First-principles data

[r2SCAN + T-matrix and Boltzmann transport] 4H-carborundum, beryllium-for-silicon substitution, 4H polytype, Si(h) site, q = -2, no phonon-carrier scattering, defect concentration 1×10²⁰ cm⁻³, directionally averaged (remark: this method missed its lab check on dopants that give free carriers; the defect's scattering is probably a little low; the change in the bonds probably reaches beyond the atoms calculated): relative lowering of the 300 K lattice thermal conductivity = 21 %, additional thermal resistivity at 300 K = 0.61 m K/kW